Calculated properties

Calculations on SnPd2BaP in P4/nmm with DFT (r2SCAN) yield a Sn 5p orbital occupancy per atom of 2.8, a centre of gravity of the occupied Sn 5p states with respect to the Fermi energy of -2.96 eV, a P 3p orbital occupancy per atom of 4.0 and a centre of gravity of the occupied P 3p states with respect to the Fermi energy of -3.42 eV.
With DFT (r2SCAN), we obtain for Sc5As2 in C2/c a Sc 3d orbital occupancy per atom of 1.9, a centre of gravity of the occupied Sc 3d states with respect to the Fermi energy of -1.49 eV, an As 4s orbital occupancy per atom of 1.6, a centre of gravity of the occupied As 4s states with respect to the Fermi energy of -11.74 eV, an As 4p orbital occupancy per atom of 4.1 and a centre of gravity of the occupied As 4p states with respect to the Fermi energy of -3.81 eV.
With r2SCAN+rVV10, we obtain for Pb9O4Br10 in P4/n a Br 4p orbital occupancy per atom of 5.4 and an occupied Br 4p band center relative to the valence band maximum of -1.51 eV.
Calculations on cesium iron pyrophosphate (CsFeP2O7) in P2_1/c with r2SCAN+U yield an O 2p orbital occupancy per atom of 5.1 and an occupied O 2p band center relative to the valence band maximum of -2.85 eV.
With r2SCAN+U, we obtain for TiHfMn2O6 in R3 a Mn 3d orbital occupancy per atom of 5.2, an occupied Mn 3d band center relative to the valence band maximum of -2.28 eV, a Hf 5d orbital occupancy per atom of 1.8, an occupied Hf 5d band center relative to the valence band maximum of -4.49 eV, a Ti 3d orbital occupancy per atom of 1.9 and an occupied Ti 3d band center relative to the valence band maximum of -4.28 eV.
Calculations on Au6Cs4S5 in P31m with r2SCAN+rVV10 yield a Cs 5p orbital occupancy per atom of 6.0, an occupied Cs 5p band center relative to the valence band maximum of -8.06 eV, an Au 5d orbital occupancy per atom of 9.6, an occupied Au 5d band center relative to the valence band maximum of -3.05 eV, a S 3p orbital occupancy per atom of 4.9 and an occupied S 3p band center relative to the valence band maximum of -2.52 eV.
Calculations on ReSrBaN3 in P6_3/mmc with DFT (r2SCAN) yield a Ba 5p orbital occupancy per atom of 6.0, an occupied Ba 5p band center relative to the valence band maximum of -12.30 eV, a Re 5d orbital occupancy per atom of 4.7, an occupied Re 5d band center relative to the valence band maximum of -2.82 eV, a N 2p orbital occupancy per atom of 4.3 and an occupied N 2p band center relative to the valence band maximum of -2.00 eV.
With DFT (r2SCAN), we obtain for Ni3Ti3GeSi2 in P-62m a Ge 4p orbital occupancy per atom of 3.4, a centre of gravity of the occupied Ge 4p states with respect to the Fermi energy of -3.83 eV, a Si 3p orbital occupancy per atom of 3.2 and a centre of gravity of the occupied Si 3p states with respect to the Fermi energy of -3.63 eV.
With r2SCAN+rVV10, we obtain for AgKSbSe3 in P2_1/m a Sb 5p orbital occupancy per atom of 2.4, a Se 4p orbital occupancy per atom of 4.7 and a centre of gravity of the occupied Se 4p states with respect to the Fermi energy of -2.42 eV.
Calculations on AuAgSe2 in C2/m with DFT (r2SCAN) yield an Ag 4d orbital occupancy per atom of 9.8, a centre of gravity of the occupied Ag 4d states with respect to the Fermi energy of -3.79 eV, an Au 5d orbital occupancy per atom of 9.3, a centre of gravity of the occupied Au 5d states with respect to the Fermi energy of -4.61 eV, a Se 4p orbital occupancy per atom of 4.6 and a centre of gravity of the occupied Se 4p states with respect to the Fermi energy of -3.29 eV.
With DFT (r2SCAN), we obtain for FeNbAs in Pnma an As 4p orbital occupancy per atom of 3.7 and a centre of gravity of the occupied As 4p states with respect to the Fermi energy of -5.45 eV.
Calculations on Cu3TlNa4F12 in Im-3 with r2SCAN+U yield a Tl 6s orbital occupancy per atom of 1.9, a centre of gravity of the occupied Tl 6s states with respect to the Fermi energy of -1.78 eV, a Tl 6p orbital occupancy per atom of 0.4, a centre of gravity of the occupied Tl 6p states with respect to the Fermi energy of -2.52 eV, a Cu 3d orbital occupancy per atom of 8.9 and a centre of gravity of the occupied Cu 3d states with respect to the Fermi energy of -3.17 eV.
With r2SCAN+rVV10, we obtain for OsHgO4 in C2/c a Hg 5d orbital occupancy per atom of 10, a centre of gravity of the occupied Hg 5d states with respect to the Fermi energy of -6.54 eV, an Os 5d orbital occupancy per atom of 4.7, a centre of gravity of the occupied Os 5d states with respect to the Fermi energy of -8.28 eV, an O 2p orbital occupancy per atom of 4.6 and a centre of gravity of the occupied O 2p states with respect to the Fermi energy of -5.51 eV.
With DFT (r2SCAN), we obtain for Ag4ZnGa in Pmm2 an Ag 4d orbital occupancy per atom of 9.8, a centre of gravity of the occupied Ag 4d states with respect to the Fermi energy of -5.12 eV, a Zn 3d orbital occupancy per atom of 10, a centre of gravity of the occupied Zn 3d states with respect to the Fermi energy of -7.68 eV, a Ga 4s orbital occupancy per atom of 1.4 and a centre of gravity of the occupied Ga 4s states with respect to the Fermi energy of -6.38 eV.
With DFT (r2SCAN), we obtain for Y2Pd4CuSb3 in P-4m2 a Sb 5s orbital occupancy per atom of 1.5, a centre of gravity of the occupied Sb 5s states with respect to the Fermi energy of -10.35 eV, a Sb 5p orbital occupancy per atom of 3.6 and a centre of gravity of the occupied Sb 5p states with respect to the Fermi energy of -3.77 eV.
Calculations on VRhCuS4 in Imma with DFT (r2SCAN) yield a Cu 3d orbital occupancy per atom of 9.6, a centre of gravity of the occupied Cu 3d states with respect to the Fermi energy of -2.46 eV, a Rh 4d orbital occupancy per atom of 7.8, a centre of gravity of the occupied Rh 4d states with respect to the Fermi energy of -2.73 eV, a V 3d orbital occupancy per atom of 3.7 and a centre of gravity of the occupied V 3d states with respect to the Fermi energy of -2.21 eV.
With DFT (r2SCAN), we obtain for AgHfO5As in C2/c an As 4p orbital occupancy per atom of 1.2, an occupied As 4p band center relative to the valence band maximum of -6.19 eV, an O 2p orbital occupancy per atom of 5.0 and an occupied O 2p band center relative to the valence band maximum of -3.57 eV.
With DFT (r2SCAN), we obtain for Ti2GeSi3 in C2221 a Si 3p orbital occupancy per atom of 2.8 and a centre of gravity of the occupied Si 3p states with respect to the Fermi energy of -3.94 eV.
Calculations on MgAg4Sb in C2/m with DFT (r2SCAN) yield an Ag 4d orbital occupancy per atom of 9.9, a centre of gravity of the occupied Ag 4d states with respect to the Fermi energy of -5.17 eV, a Sb 5s orbital occupancy per atom of 1.9, a centre of gravity of the occupied Sb 5s states with respect to the Fermi energy of -9.58 eV, a Sb 5p orbital occupancy per atom of 4.0 and a centre of gravity of the occupied Sb 5p states with respect to the Fermi energy of -3.74 eV.
Calculations on SnCu2La5 in I4/mcm with DFT (r2SCAN) yield a La 5d orbital occupancy per atom of 2.3, a centre of gravity of the occupied La 5d states with respect to the Fermi energy of -1.44 eV, a La 4f orbital occupancy per atom of 0.1, a centre of gravity of the occupied La 4f states with respect to the Fermi energy of -1.15 eV, a Cu 3d orbital occupancy per atom of 9.7 and a centre of gravity of the occupied Cu 3d states with respect to the Fermi energy of -3.18 eV.
With DFT (r2SCAN), we obtain for Al2CuPtLa in P4/nmm a Cu 3d orbital occupancy per atom of 9.7, a centre of gravity of the occupied Cu 3d states with respect to the Fermi energy of -3.32 eV, an Al 3p orbital occupancy per atom of 2.3 and a centre of gravity of the occupied Al 3p states with respect to the Fermi energy of -2.84 eV.
With DFT (r2SCAN), we obtain for Zn3NiHf2 in Pmm2 a Hf 5d orbital occupancy per atom of 3.5, a centre of gravity of the occupied Hf 5d states with respect to the Fermi energy of -2.26 eV, a Ni 3d orbital occupancy per atom of 8.8, a centre of gravity of the occupied Ni 3d states with respect to the Fermi energy of -2.15 eV, a Zn 3d orbital occupancy per atom of 9.9 and a centre of gravity of the occupied Zn 3d states with respect to the Fermi energy of -7.42 eV.
Calculations on GdRh2Si2 in I4/mmm with DFT (r2SCAN) yield a Si 3p orbital occupancy per atom of 2.8 and a centre of gravity of the occupied Si 3p states with respect to the Fermi energy of -3.99 eV.
With DFT (r2SCAN), we obtain for Pt2Mg9Sr in I4_1/amd a Pt 5d orbital occupancy per atom of 9.5 and a centre of gravity of the occupied Pt 5d states with respect to the Fermi energy of -3.28 eV.